HSE06 predicts that the zirconium platinum germanide ZrPtGe in Pnma, No. 62 (no spin) has an E_f of -1.2 eV/atom.

r²SCAN+rVV10 gives the magnesium mercury telluride Mg2HgTe3 in Cc, No. 9 an E_f of -0.7 eV/atom.

r2SCAN gives the barium scandium oxide Ba4Sc3O10 in I4/mmm, No. 139 an E_f of -3.0 eV/atom.

r2SCAN gives As1 Cd1 P1 Si1 in I2_12_12_1, No. 24 an E_f of -0.2 eV/atom.

r²SCAN0 predicts that Lu2HgTe4 in Fd-3m has an E_f of -1.3 eV/atom.

r²SCAN+rVV10 gives KNa2YI6 in R3 an E_f of -1.6 eV/atom.

r2SCAN gives gadolinium ditelluride in P4/nmm, No. 129 an E_f of -1.4 eV/atom.

r2SCAN gives O1 S2 Y2 in C2/m, No. 12 an E_f of -2.9 eV/atom.